* NiAs-type AlAs (space group P6₃/mmc, #194), +2% [0001] uniaxial strain, lateral dimensions fixed: BEEF-vdW average DOS within approximately ±0.2 eV of the Fermi level 0.235 states/eV per atom, Fermi-surface average of vF 6.141 10⁵ m/s, energy difference ΔE with respect to the unstrained lattice 2.994 meV/atom, stress along the uniaxial loading direction (positive for tension) 2.482 GPa
* TiNbC (titanium niobium carbide) (space group R3̄m, #166): HISS average DOS within approximately ±0.2 eV of the Fermi level 0.379 states/eV per atom
* Mg₂Rh₃In intermetallic (space group Cmmm, #65): GGA-PBEsol average DOS within approximately ±0.2 eV of the Fermi level 0.405 states/eV per atom, modulus of rigidity (Hill average) 74.73 GPa, isotropic Young's modulus in the Voigt–Reuss–Hill (VRH) scheme 191.2 GPa, Poisson's ratio (Voigt–Reuss–Hill average) 0.279, longitudinal wave speed cL in a polycrystal 5.325 km/s, shear sound speed (polycrystalline) 2.946 km/s
* AuGeP₂ (space group I4̄2d, #122), at the lattice parameters of CuGeP₂: HSE average DOS within approximately ±0.2 eV of the Fermi level 0.420 states/eV per atom
* TiNbRu2 (space group P4/mmm), +3.6% shear strain between [100] and [001]: HSE12 average DOS within approximately ±0.2 eV of the Fermi level 0.393 states/eV per atom, Fermi-surface average of vF 6.025 10⁵ m/s, energy difference ΔE with respect to the unstrained lattice 6.582 meV/atom, tangential stress 3.955 GPa
* Mg2ZrPt3 (space group P4/mmm), on the lattice of Mg2TaPt3: GGA-PBEsol average DOS within approximately ±0.2 eV of the Fermi level 0.390 states/eV per atom, free-carrier plasma energy averaged over all directions 5.826 eV, ħω_p,ab 5.799 eV, c-axis unscreened plasma energy 5.880 eV, ρ × λ (directional average) 11.62 10⁻¹⁶ Ω m², in-plane ρ0 × λ (⊥ c) 11.50 10⁻¹⁶ Ω m²
* YbNi₄Cd intermetallic (space group F4̄3m, #216), -3% (111) biaxial strain, out-of-plane dimension fixed: GGA-PBEsol average DOS within approximately ±0.2 eV of the Fermi level 2.539 states/eV per atom, energy difference ΔE with respect to the unstrained lattice 29.15 meV/atom, mean biaxial stress (tension positive) -12.49 GPa
* Sr₂MnO₂Cl₂ (space group I4/mmm, #139): rVV10 average DOS within approximately ±0.2 eV of the Fermi level 0.322 states/eV per atom, spin polarisation of the electronic states near the Fermi level -71.33 %, largest on-site spin moment 3.522 μ_B
* Hf₂S (hafnium sulfide) (space group P6₃/mmc, #194), +1.5% (0001) biaxial strain, out-of-plane dimension fixed: r²SCAN average DOS within approximately ±0.2 eV of the Fermi level 0.400 states/eV per atom, energy difference ΔE with respect to the unstrained lattice 7.928 meV/atom, mean biaxial stress (tension positive) 4.309 GPa
* VTe₂ (vanadium telluride) (space group R3m, #160): rVV10 average DOS within approximately ±0.2 eV of the Fermi level 0.422 states/eV per atom, Fermi-surface average of vF 1.923 10⁵ m/s, spin polarisation of the electronic states near the Fermi level -46.98 %, largest on-site spin moment 0.999 μ_B
* Ta₃Ga intermetallic (space group Pm3̄n, #223): HISS average DOS within approximately ±0.2 eV of the Fermi level 1.061 states/eV per atom
* Ti3Ni2Ga (space group P4/mmm): AM05 average DOS within approximately ±0.2 eV of the Fermi level 1.092 states/eV per atom
* Sn₇C (tin carbide) (space group Pmm2, #25), -0.75% uniaxial strain parallel to [001]: MVS average DOS within approximately ±0.2 eV of the Fermi level 0.087 states/eV per atom
* HfIrAuIn intermetallic (space group F4̄3m, #216), at the lattice parameters of HfIrCuIn: GGA-PBEsol average DOS within approximately ±0.2 eV of the Fermi level 0.514 states/eV per atom, Fermi-surface average of vF 5.424 10⁵ m/s, free-carrier plasma energy averaged over all directions 5.125 eV, ρ × λ (directional average) 11.30 10⁻¹⁶ Ω m²
* ordered Sr₀.₅Ca₀.₅Cd (space group Fm3̄m, #225), at the lattice parameters of SrCaAg₂: GGA-PBEsol average DOS within approximately ±0.2 eV of the Fermi level 0.647 states/eV per atom, Fermi-surface average of vF 5.695 10⁵ m/s, free-carrier plasma energy averaged over all directions 5.115 eV, ρ × λ (directional average) 12.68 10⁻¹⁶ Ω m²
* V2CGe (space group P63/mmc), at 6 GPa: HSE average DOS within approximately ±0.2 eV of the Fermi level 0.344 states/eV per atom